Simulation summary

r2SCAN+rVV10 run on CrSbS4 (space group C2/m) finished: RMS atomic displacement (Cr, a axis, 298 K) = 0.100 Å, square root of the b-axis mean-square displacement of Cr at 298 K = 0.075 Å, u_rms of Cr along c at 298 K = 0.072 Å, RMS atomic displacement (Sb, a axis, 298 K) = 0.110 Å, square root of the b-axis mean-square displacement of Sb at 298 K = 0.072 Å, u_rms of Sb along c at 298 K = 0.075 Å
r2SCAN+U run on BaFeF4 (space group Cmc21) finished: RMS atomic displacement (F, a axis, 298 K) = 0.122 Å, square root of the b-axis mean-square displacement of F at 298 K = 0.146 Å, u_rms of F along c at 298 K = 0.139 Å
DFT-r2SCAN run on 6H-RbMgH3 finished: u_rms of Rb along c at 298 K = 0.120 Å, √⟨u_⊥c²⟩ of Rb at 298 K = 0.113 Å, u_rms of Mg along c at 298 K = 0.095 Å, √⟨u_⊥c²⟩ of Mg at 298 K = 0.101 Å, u_rms of H along c at 298 K = 0.161 Å, √⟨u_⊥c²⟩ of H at 298 K = 0.163 Å
DFT-r2SCAN run on MgTa2O6 (space group Pbcn, #60) finished: RMS atomic displacement (O, a axis, 298 K) = 0.074 Å, square root of the b-axis mean-square displacement of O at 298 K = 0.075 Å, u_rms of O along c at 298 K = 0.071 Å
DFT-r2SCAN run on KZn4Sb3O12 (space group R3, #146) finished: u_rms of K along c at 298 K = 0.163 Å, √⟨u_⊥c²⟩ of K at 298 K = 0.108 Å, u_rms of Zn along c at 298 K = 0.084 Å, √⟨u_⊥c²⟩ of Zn at 298 K = 0.078 Å, u_rms of Sb along c at 298 K = 0.059 Å, √⟨u_⊥c²⟩ of Sb at 298 K = 0.063 Å
DFT-r2SCAN run on BaCuF5 (space group Immm, #71) finished: RMS atomic displacement (Ba, a axis, 298 K) = 0.108 Å, square root of the b-axis mean-square displacement of Ba at 298 K = 0.092 Å, u_rms of Ba along c at 298 K = 0.123 Å, RMS atomic displacement (Cu, a axis, 298 K) = 0.096 Å, square root of the b-axis mean-square displacement of Cu at 298 K = 0.091 Å, u_rms of Cu along c at 298 K = 0.109 Å
DFT-r2SCAN run on La3YO6 (space group R-3, #148) finished: u_rms of La along c at 298 K = 0.075 Å, √⟨u_⊥c²⟩ of La at 298 K = 0.069 Å, u_rms of Y along c at 298 K = 0.073 Å, √⟨u_⊥c²⟩ of Y at 298 K = 0.069 Å, u_rms of O along c at 298 K = 0.093 Å, √⟨u_⊥c²⟩ of O at 298 K = 0.086 Å
r2SCAN+rVV10 run on RbFe2Se3 (space group Cmcm, #63) finished: RMS atomic displacement (Rb, a axis, 298 K) = 0.162 Å, square root of the b-axis mean-square displacement of Rb at 298 K = 0.182 Å, u_rms of Rb along c at 298 K = 0.152 Å, RMS atomic displacement (Fe, a axis, 298 K) = 0.116 Å, square root of the b-axis mean-square displacement of Fe at 298 K = 0.135 Å, u_rms of Fe along c at 298 K = 0.099 Å
DFT-r2SCAN run on KCuHfSe2S (space group Cmcm) finished: RMS atomic displacement (K, a axis, 298 K) = 0.134 Å, square root of the b-axis mean-square displacement of K at 298 K = 0.136 Å, u_rms of K along c at 298 K = 0.145 Å, RMS atomic displacement (Cu, a axis, 298 K) = 0.127 Å, square root of the b-axis mean-square displacement of Cu at 298 K = 0.124 Å, u_rms of Cu along c at 298 K = 0.106 Å
r2SCAN+rVV10 run on IrAsS4 (space group C2/m, #12) finished: RMS atomic displacement (S, a axis, 298 K) = 0.085 Å, square root of the b-axis mean-square displacement of S at 298 K = 0.073 Å, u_rms of S along c at 298 K = 0.074 Å
DFT-r2SCAN run on Cu3(OH)2F4 (space group P21/c, #14) finished: RMS atomic displacement (Cu, a axis, 298 K) = 0.089 Å, square root of the b-axis mean-square displacement of Cu at 298 K = 0.097 Å, u_rms of Cu along c at 298 K = 0.080 Å, RMS atomic displacement (O, a axis, 298 K) = 0.089 Å, square root of the b-axis mean-square displacement of O at 298 K = 0.092 Å, u_rms of O along c at 298 K = 0.086 Å
DFT-r2SCAN run on Sr(OH)I (space group Pnma, #62) finished: RMS atomic displacement (Sr, a axis, 298 K) = 0.132 Å, square root of the b-axis mean-square displacement of Sr at 298 K = 0.114 Å, u_rms of Sr along c at 298 K = 0.154 Å, RMS atomic displacement (O, a axis, 298 K) = 0.127 Å, square root of the b-axis mean-square displacement of O at 298 K = 0.124 Å, u_rms of O along c at 298 K = 0.140 Å
DFT-r2SCAN run on B6P (space group R-3m) finished: u_rms of B along c at 298 K = 0.057 Å, √⟨u_⊥c²⟩ of B at 298 K = 0.057 Å, u_rms of P along c at 298 K = 0.054 Å, √⟨u_⊥c²⟩ of P at 298 K = 0.047 Å
DFT-r2SCAN run on Rb2Si4O9 (space group P63/m, #176) finished: u_rms of Rb along c at 298 K = 0.097 Å, √⟨u_⊥c²⟩ of Rb at 298 K = 0.104 Å, u_rms of Si along c at 298 K = 0.059 Å, √⟨u_⊥c²⟩ of Si at 298 K = 0.060 Å, u_rms of O along c at 298 K = 0.087 Å, √⟨u_⊥c²⟩ of O at 298 K = 0.081 Å
r2SCAN+rVV10 run on ordered In0.5Al0.5Sb (space group P-4m2, #115) finished: u_rms of In along c at 298 K = 0.117 Å, √⟨u_⊥c²⟩ of In at 298 K = 0.119 Å, u_rms of Al along c at 298 K = 0.113 Å, √⟨u_⊥c²⟩ of Al at 298 K = 0.112 Å, u_rms of Sb along c at 298 K = 0.107 Å, √⟨u_⊥c²⟩ of Sb at 298 K = 0.107 Å
DFT-r2SCAN run on Cd2GeAs4 (space group Pnma, #62) finished: RMS atomic displacement (As, a axis, 298 K) = 0.106 Å, square root of the b-axis mean-square displacement of As at 298 K = 0.104 Å, u_rms of As along c at 298 K = 0.105 Å